Simulation summary

[rev-vdW-DF2] La4ZnAl2 (space group R-3m), (10-11) surface plane, 4.5 Å thick film: density of states within about 0.2 eV of the Fermi level = 1.524 states/eV per atom
[TM] AuAg2In (space group I4/mmm), (100) surface plane, 4.1 Å thick film (remark: doubtful): density of states within about 0.2 eV of the Fermi level = 0.269 states/eV per atom